First-principles data

| compound | case | method | mean Bader charge of Tb [e] | mean Bader charge of Zr [e] | mean Bader charge of O [e] |
|---|---|---|---|---|---|
| monoclinic P21/c ZrO2 with 18.8% cation-site Tb doping and 4.69% of O sites vacant for charge compensation | zero external stress, random alloy modelled by one Zr26Tb6O61 SQS | r2SCAN+rVV10 | 2.20 | 2.67 | -1.35 |